Simulation summary

| crystal | symmetry | case | functional | remark | result |
|---|---|---|---|---|---|
| Mg2VO3 | C2/m | - | rMS-RPBEl | - | largest on-site spin moment 2.447 Bohr magnetons |
| rhombohedral CaAu₄In₂Sn | R3̄m | - | PET-OMat-S (machine-learned potential) | without LO-TO splitting | highest Γ-point phonon frequency 174 cm-1 |
| orthorhombic Sc₆NiZn₅ | Immm | - | PET-OMat-S (machine-learned potential) | - | bulk elastic modulus 78 GPa |
| orthorhombic PdNi₃ | Imm2 | spin-polarized, FM | DFT-PBEsol | - | density of states within about 0.4 eV of the Fermi energy 1.657 states/eV per atom; spin polarisation near the Fermi level -65.98 %; largest on-site spin moment 0.688 Bohr magnetons |
| orthorhombic Sc₆Ru₃Ir₂ | Immm | - | DFT-r2SCAN | - | volume 17.7 Å³ per atom |
| rhombohedral B₅PAs₃Sb | R3m | biaxially strained by +0.5% in the (0001) plane | DFT-r2SCAN | - | volume 14.3 Å³ per atom |
| trigonal SnPt₂SSe₅ | P3m1 | biaxially strained by +3% in the (0001) plane | r2SCAN+D3(BJ) | - | volume 22.5 Å³ per atom |
| rhombohedral LaZrO₂ | R3̄m | - | DFT-PBEsol | - | computed band gap 0.00 eV |
| Cs2NaSmCl6 | Fm-3m | at 6 GPa | PBEsol+SOC | - | net magnetization 0.50 μ_B/atom |
| orthorhombic Nb₂P₃ | Cmcm | - | PET-MAD-S 1.6 (machine-learned potential) | - | formation energy -0.61 eV per atom |
| VNb2WSe8 | Pmm2 | - | r2SCAN+D3(BJ) | - | lattice parameter a 3.398 angstrom; b 12.88 angstrom; c 5.875 angstrom; mass per unit volume 6.798 g/cm^3; average distance from each atom to its closest neighbor 2.538 angstrom |
| triclinic MgGaAlSe₂TeS | P1 | - | PET-OMAD-S+D3(BJ) (machine-learned potential) | - | formation energy -0.78 eV per atom |
| monoclinic Zr₄AlIn | Cm | - | DFT-HSE06 | - | computed band gap 0.00 eV |
| rhombohedral BaSrTl₂I₆ | R3 | uniaxially strained by +4.5% along [0001] | DFT-PBEsol | - | harmonic average of the effective mass of holes over crystal directions 0.771 m0; median optical transition energy 5.523 eV; energy relative to the unstrained structure 1.564 meV atom⁻¹; σ (uniaxial, tension positive) 0.255 GPa |
| monoclinic Ba₃Sr₂CdO₆ | C2 | - | DFT-PBEsol | - | volume 18.2 Å³ per atom |
| orthorhombic Sr₂CuF₆ | Cmce | +1% [100] uniaxial strain, lateral dimensions fixed | DFT-PBEsol | - | largest on-site spin moment 0.700 Bohr magnetons; energy relative to the unstrained structure 0.350 meV atom⁻¹; σ (uniaxial, tension positive) 1.293 GPa |